Formula & System & Functional & Remark & IR intensity per cell summed over both in-plane directions [km/mol] \\
\hline
OH-terminated amorphous SiO2 (4.1 OH nm⁻²) & band of the antisymmetric C-H stretch of CH2 bonded to C and O (mixed with the antisymmetric C-H stretch of CH3 bonded to C; one mode per cell) at the reacting site after the step O-H* + SiMe3(OEt) → O-SiMe2(OEt)* + CH4, cell area 1.5 nm² & PBEsol & not checked against measurements; one small patch, and a learned potential made the glass; the product may have lower forms; rough, from few k-points & 0.5 \\